Calculated properties

HSE06 on r2SCAN geometries run on amorphous-phase InGaZnO4, O atom (bonded to 1 In, 1 Ga and 2 Zn; 3.94 Å from the defect) at an O vacancy (charge 0; the missing O was bonded to 1 In, 1 Ga and 1 Zn; nearest metals In at 1.6 Å, Ga at 1.6 Å, Zn at 2.7 Å, Zn at 3.1 Å and Ga at 3.4 Å) (remark: such values missed their lab check; a learned potential made the glass; the sign means little, as η is near 1) finished: nuclear quadrupole coupling constant C_Q of ¹⁷O = 3.66 MHz